Calculated properties

orthorhombic TaTi<sub>2</sub>Fe (Ama2) | MACE-MPA-0 (machine-learned potential) (remark: doubtful: it relaxed to a cell whose proportions differ from the given one's by over 8%) | transverse speed of sound in a polycrystal 1.944 km/s | elastic Debye temperature 263.0 K
tetragonal Ag<sub>9</sub>Cu (P4/mmm), (110) facet, slab thickness = 8.1 Å | DFT-PBEsol | density of states within about 0.2 eV of the Fermi level 0.302 states/eV per atom
Sc3AuO (I4/mcm), neutral Au vacancy, 30-atom cell | OFR2 | density of states within about 0.4 eV of the Fermi level 0.544 states/eV per atom
orthorhombic zinc metagermanate (Pnma), Ru<sub>Ge</sub> defect, 1 out of 8 | DFT-r2SCAN | theoretical widest gap near the Fermi level 0.646 eV | theoretical gap between filled and empty levels 0.646 eV
GaAl5P6 (R3), neutral Ga vacancy, 48-atom cell | DFT-PBEsol (remark: doubtful: the moment doesn't fit the electron count, so bands are partly filled on this k-mesh) | net spin moment of the cell 2.252 μB | largest spin moment on one atom 0.258 μB
inverse Heusler Mn<sub>2</sub>CoSb, (110) facet, slab thickness = 8.3 Å | DFT-PBEsol (remark: doubtful) | net moment 1.00 μB/atom
Ca2Ir4CuGe3 (C222), Si substituting for Ge (4-fold site), 1 in 9 | mBEEF | density of states within about 0.4 eV of the Fermi level 0.380 states/eV per atom
CuGa4AlO8 (F-43m), neutral H interstitial, 28-atom cell | HSEsol (remark: doubtful: a missing or small moment may come from starting with too little spin, or none) | density of states within about 0.4 eV of the Fermi level 0.081 states/eV per atom